compound	case	functional	remark	conduction band offset (GaS's edge minus the polar layer's) [eV]	conduction band edge of GaS relative to the vacuum below the polar layer [eV]
single-layer GaS stacked on polar single-layer Ga$_{2}$Te$_{3}$ with the α-In$_{2}$Se$_{3}$ structure	2×2 overlayer on a (√3×√3)R30° polar substrate strained to fit, octahedral side up, substrate P↓ (away from GaS)	rev-vdW-DF2 with spin-orbit coupling	not checked against measurements; rough, as the gap is nearly or fully closed	1.114	-3.309